{"formula": "LaCa", "sg": "No. 166", "xc": "DFT-PBEsol", "ΔE_f [eV atom⁻¹]": 0.09}
{"formula": "Zr3Bi", "sg": "P63/mmc", "xc": "PET-OMat-S (machine-learned potential)", "ΔE_f [eV atom⁻¹]": -0.18}
{"formula": "Pt3Ni2In", "sg": "No. 123", "xc": "PET-OMat-S (machine-learned potential)", "ΔE_f [eV atom⁻¹]": -0.15}
{"formula": "Ti2RuMoN4", "sg": "No. 187", "xc": "optB88-vdW", "remark": "doubtful: it includes the strain energy of another functional's geometry", "ΔE_f [eV atom⁻¹]": -0.88}
{"formula": "CsNaMg2As2", "sg": "No. 99", "xc": "MACE-MPA-0 (machine-learned potential)", "ΔE_f [eV atom⁻¹]": -0.62}
{"formula": "SrYSi", "sg": "No. 139", "xc": "DFT-HSE06", "ΔE_f [eV atom⁻¹]": -0.50}
{"formula": "Nb3CN2", "sg": "No. 139", "xc": "vdW-DF-C09", "remark": "doubtful: it includes the strain energy of another functional's geometry", "ΔE_f [eV atom⁻¹]": -1.21}
{"formula": "NiAgIn4", "sg": "No. 123", "xc": "SevenNet-l3i5 (machine-learned potential)", "ΔE_f [eV atom⁻¹]": -0.10}
{"formula": "Ta4V2C3", "sg": "No. 156", "xc": "r2SCAN-L", "remark": "doubtful: it includes the strain energy of another functional's geometry", "ΔE_f [eV atom⁻¹]": -0.59}
{"formula": "Ti3Pt2CoAl3", "sg": "No. 189", "xc": "MACE-MPA-0 (machine-learned potential)", "ΔE_f [eV atom⁻¹]": -0.79}
{"formula": "Cu2ZnSiO4", "sg": "C2/m", "xc": "DFT (LDA)", "remark": "doubtful: it includes the strain energy of another functional's geometry", "ΔE_f [eV atom⁻¹]": -1.76}
{"formula": "GaGeAs", "sg": "No. 166", "xc": "DFT-PBEsol", "ΔE_f [eV atom⁻¹]": -0.13}
{"formula": "AgScSe2", "sg": "No. 166", "xc": "MACE-MPA-0 (machine-learned potential)", "ΔE_f [eV atom⁻¹]": -1.05}
{"formula": "CaLaZn", "sg": "I4mm", "xc": "WC", "ΔE_f [eV atom⁻¹]": -0.14}
{"formula": "LaPt2Sn2", "sg": "No. 139", "xc": "DFT-PBEsol", "ΔE_f [eV atom⁻¹]": -0.85}
{"formula": "PdAl4Si", "sg": "No. 141", "xc": "mBEEF", "remark": "doubtful: it includes the strain energy of another functional's geometry", "ΔE_f [eV atom⁻¹]": -0.37}